r2SCAN+rVV10 run on short-circuited IrO2(100)/Pca2_1-Hf0.5Zr0.5O2(001)/IrO2(100) heterostructure with each electrode terminated by its O plane, 8 cation planes thick, ordered alloy, rutile IrO2 strained to fit the film, abrupt single-domain model, polarization counted from cubic fluorite, with 1/2 O added and 1/2 H added for each outermost cation at its top interface, polarized away from the top interface, at the interface that the polarization points away from (remark: not checked against measurements; the film reconstructed here) finished: 2D density of O(film)···Ir(electrode) close contacts = 7.6 per nm², minimum distance between O in the film and Ir in the electrode = 1.95 angstrom, mean interfacial bond length between film O and electrode Ir = 1.99 angstrom, 2D density of Hf(film)···O(electrode) close contacts = 3.8 per nm², minimum distance between Hf in the film and O in the electrode = 2.18 angstrom, mean interfacial bond length between film Hf and electrode O = 2.45 angstrom